{"compound": "Si(111) with a single hydrogen atom chemisorbed on each first-layer silicon atom", "system": "etch step (*Si)GeH2(OH) → *SiH + GeH(OH)(g) (GeH(OH) leaving), 1.15 nm² supercell", "method": "transition-state theory on HSE06-D3(BJ)//r2SCAN+rVV10", "remark": "r2SCAN+rVV10 missed its lab check on barriers", "log10(k/s⁻¹) for barrier crossing at 25 °C": -12.7, "log10(k/s⁻¹) for barrier crossing at 250 °C": -1.7, "log10(k/s⁻¹) for barrier crossing at 600 °C": 4.2}